Computed values

Task: estimate the harmonic transition-state theory on RPBE//rev-vdW-DF2 result for the reaction CH3OH* → CH3* + OH* on Ru(0001) precovered with 1.3 (Cp) per nm² (1.59 nm² cell) (remark: a structure isn't fully relaxed; a lower path, on which other bonds change too, may exist).
Answer: log10 k$_{fwd}$ (s⁻¹) at 200 °C -0.3, log10 k$_{fwd}$ (s⁻¹) at 300 °C 2.3, log10 k$_{fwd}$ (s⁻¹) at 400 °C 4.1, log10(k$_{rev}$/s⁻¹) at 300 °C, per site at unit coverages -3.7 and base-10 logarithm of the reaction probability per incident gas molecule at 300 °C, if not blocked by the layer -14.5

Q: What does harmonic transition-state theory on rev-vdW-DF2 give for the elementary step RhH(PF$_{3}$)$_{4}$* → Rh(PF$_{3}$)$_{4}$* + H* on H-covered Rh(111) with 7.6 preadsorbed H atoms per nm² (periodic surface cell of 1.57 square nanometres) (remark: this method missed its lab check on clean surfaces' barriers; may be too fast, as any rise to the separated fragments isn't counted)?
A: The log10 k$_{fwd}$ (s⁻¹) at 200 °C is 11.6, the log10 k$_{fwd}$ (s⁻¹) at 300 °C is 11.8, the log10 k$_{fwd}$ (s⁻¹) at 400 °C is 12.0 and the base-10 logarithm of the reaction probability per incident gas molecule at 300 °C, if not blocked by the layer is 0.0.

Task: estimate the harmonic transition-state theory on rev-vdW-DF2 result for the surface step CHC* + O* → C2* + OH* on the (100) face of iridium (remark: this method missed its lab check on barriers).
Answer: common logarithm of the rate constant of the forward reaction in s⁻¹ per site, at 200 °C and unit coverages 1.5, common logarithm of the rate constant of the forward reaction in s⁻¹ per site, at 300 °C and unit coverages 3.5, common logarithm of the rate constant of the forward reaction in s⁻¹ per site, at 400 °C and unit coverages 4.9 and log10(k$_{rev}$/s⁻¹) at 300 °C, per site at unit coverages 9.8

Task: estimate the harmonic transition-state theory on rev-vdW-DF2 result for the surface reaction HCOOH(ads) → HCO(ads) + OH(ads) on CO-covered Mo(110) (10.7 CO per nm²) (periodic surface cell of 1.12 square nanometres) (remark: this method missed its lab check on clean surfaces' barriers; the barrier may be too high, as the path starts above the reactants' lowest state).
Answer: log10 k$_{fwd}$ (s⁻¹) at 200 °C 5.2, log10 k$_{fwd}$ (s⁻¹) at 300 °C 6.6, log10 k$_{fwd}$ (s⁻¹) at 400 °C 7.5 and log10(k$_{rev}$/s⁻¹) at 300 °C, per site at unit coverages -3.0

Task: estimate the harmonic transition-state theory on r²SCAN+rVV10//rev-vdW-DF2 result for the reaction SiCl2F* → SiCl2* + F* on Co/Si-terminated CoSi2(110) (remark: the same calculation in rev-vdW-DF2 missed its lab check on barriers).
Answer: log10 k$_{fwd}$ (s⁻¹) at 200 °C 7.7, log10 k$_{fwd}$ (s⁻¹) at 300 °C 8.6, log10 k$_{fwd}$ (s⁻¹) at 400 °C 9.2 and log10(k$_{rev}$/s⁻¹) at 300 °C, per site at unit coverages 10.8

Task: estimate the harmonic transition-state theory on r²SCAN+rVV10//rev-vdW-DF2 result for the reaction SiBr2I* → SiBr2* + I* on Si-terminated HfSi(210) (axes b < c < a) (remark: the same calculation in rev-vdW-DF2 missed its lab check on barriers).
Answer: log10 k$_{fwd}$ (s⁻¹) at 200 °C 11.9, log10 k$_{fwd}$ (s⁻¹) at 300 °C 12.0, log10 k$_{fwd}$ (s⁻¹) at 400 °C 12.1 and log10(k$_{rev}$/s⁻¹) at 300 °C, per site at unit coverages 9.1

Q: What does harmonic transition-state theory on optB88-vdW//rev-vdW-DF2 give for the reaction Al(N(CH3)2)3* → Al(N(CH3)2)2* + N(CH3)2* on Al-terminated RuAl(100) precovered with 1.9 (EtCp) per nm² (periodic surface cell of 1.61 square nanometres) (remark: the same calculation in rev-vdW-DF2 missed its lab check on clean surfaces' barriers; the layer rearranges into a higher form than its reference, and a lower one may exist; the layer has a lower arrangement that the search missed; the search may have missed a lower arrangement of the layer; may be too fast, as any rise to the separated fragments isn't counted)?
A: The log10 k$_{fwd}$ (s⁻¹) at 200 °C is 4.7, the log10 k$_{fwd}$ (s⁻¹) at 300 °C is 6.2 and the log10 k$_{fwd}$ (s⁻¹) at 400 °C is 7.3.

Q: What does harmonic transition-state theory on rev-vdW-DF2 give for the elementary step CHOH* → COH* + H* on the Al/Cu-terminated η2-CuAl(001) surface, with cell axes ordered b < c < a (remark: this method missed its lab check on barriers)?
A: The log10 k$_{fwd}$ (s⁻¹) at 200 °C is -1.7, the log10 k$_{fwd}$ (s⁻¹) at 300 °C is 1.0, the log10 k$_{fwd}$ (s⁻¹) at 400 °C is 2.9 and the log10(k$_{rev}$/s⁻¹) at 300 °C, per site at unit coverages is 8.0.

Q: What does harmonic transition-state theory on RPBE//rev-vdW-DF2 give for MoCl$_{4}$* + SiH$_{3}$* → MoCl$_{3}$* + SiH$_{3}$Cl* on the Mo/Si-terminated tetragonal MoSi$_{2}$(110) surface?
A: The common logarithm of the rate constant of the forward reaction in s⁻¹ per site, at 200 °C and unit coverages is 4.8, the common logarithm of the rate constant of the forward reaction in s⁻¹ per site, at 300 °C and unit coverages is 6.3, the common logarithm of the rate constant of the forward reaction in s⁻¹ per site, at 400 °C and unit coverages is 7.4 and the log10(k$_{rev}$/s⁻¹) at 300 °C, per site at unit coverages is 8.9.

Task: estimate the harmonic transition-state theory on optB88-vdW//rev-vdW-DF2 result for the surface reaction between Zn(C$_{2}$H$_{5}$)$_{2}$* and WCl$_{5}$* giving Zn(C$_{2}$H$_{5}$)$_{2}$Cl* and WCl$_{4}$* on tungsten (110) (remark: the same calculation in rev-vdW-DF2 missed its lab check on barriers; only an estimate, as no saddle converged).
Answer: common logarithm of the rate constant of the forward reaction in s⁻¹ per site, at 200 °C and unit coverages 6.1, common logarithm of the rate constant of the forward reaction in s⁻¹ per site, at 300 °C and unit coverages 7.5 and common logarithm of the rate constant of the forward reaction in s⁻¹ per site, at 400 °C and unit coverages 8.5

Task: estimate the harmonic transition-state theory on r²SCAN+rVV10//rev-vdW-DF2 result for the reaction Ni(iPr-amd)2* → Ni(CH3CH(CH3)NC(CH2)NCH(CH3)CH3)(iPr-amd)* + H* on Ni/Si-terminated NiSi(111) precovered with 3.9 CH3 per nm² (1.54 nm² cell, iPr-amd: N,N'-diisopropylacetamidinate) (remark: the same calculation in rev-vdW-DF2 missed its lab check on clean surfaces' barriers; an adsorbed state may be short-lived; the surface itself rearranges; the layer rearranges into a higher form than its reference, and a lower one may exist; may be too fast, as any rise to the separated fragments isn't counted).
Answer: log10 k$_{fwd}$ (s⁻¹) at 200 °C -4.5, log10 k$_{fwd}$ (s⁻¹) at 300 °C -2.4 and log10 k$_{fwd}$ (s⁻¹) at 400 °C -0.9

Q: What does harmonic transition-state theory on RPBE//rev-vdW-DF2 give for the reaction Ti(N(CH3)2)Cl2* → Ti(N(CH3)2)Cl* + Cl* on Si-terminated C49-TiSi2(021) (axes a < c < b)?
A: The log10 k$_{fwd}$ (s⁻¹) at 200 °C is 8.5, the log10 k$_{fwd}$ (s⁻¹) at 300 °C is 9.1, the log10 k$_{fwd}$ (s⁻¹) at 400 °C is 9.6 and the log10(k$_{rev}$/s⁻¹) at 300 °C, per site at unit coverages is 7.7.